First-principles data

Formula & Space group & System & Theory & Remark & B$_0$ [GPa] \\
\hline
CuIn5S4Se4 & P-42m & - & SevenNet-0 (machine-learned potential) & - & 30 \\
Ti$_3$Ru$_2$Al & #123 & in the unit cell of Ti$_3$Cu$_2$Al & DFT (r2SCAN) & - & 180 \\
Nb$_2$MoRu & #225 & - & DFT (LDA) & - & 259 \\
MgIrCuZn & #47 & - & SevenNet-l3i5 (machine-learned potential) & doubtful: it relaxed to a cell whose proportions differ from the given one's by over 8% & 138 \\
CoPtAs & F-43m & - & DFT (r2SCAN) & doubtful: the cells may be in different spin or electronic states, so their differences needn't come from the stated change & 140 \\
Sr$_2$PI & #166 & in the unit cell of Sr$_2$AsI & PET-OMat-S (machine-learned potential) & - & 23 \\
YIn$_2$BiTe$_4$ & #10 & - & DFT (r2SCAN) & - & 31 \\
PdPt6 & C2/m & - & PET-OMat-S (machine-learned potential) & - & 234 \\
Mg$_2$CdZn$_2$Se$_5$ & #119 & - & PET-OMat-S (machine-learned potential) & - & 48 \\
Au2PSe & R-3m & - & PET-MAD-S 1.6 (machine-learned potential) & - & 114 \\
CdZn$_6$Se$_7$ & #160 & - & PET-OMat-S (machine-learned potential) & - & 54 \\
Mg$_3$Au$_4$Al & #139 & - & PET-MAD-S 1.6 (machine-learned potential) & - & 93 \\